amorphous SiO2 slab with an areal density of 4.1 OH per nm², etch step (*O)2SiF2 + HCl(g) + H2O(g) → (*O)SiClF2 + *OH + H2O(g) (HCl breaking the Si-O back bond, with H2O as the proton's relay; once the site has reacted with 1 HF), site with one Si atom initially bonded to two F (1.57, 1.58 Å) and two O (1.59, 1.61 Å), 1.45 nm² surface cell
functional: ωB97M-V//r²SCAN+rVV10
remark: not checked against measurements; a proton is already shared or passed in the adsorbed state; one patch of a glass that a learned potential made; one site of one small amorphous model; the surface is metastable, as it has a lower form
co-adsorption energy of both molecules before reaction (negative if bound): -1.03 eV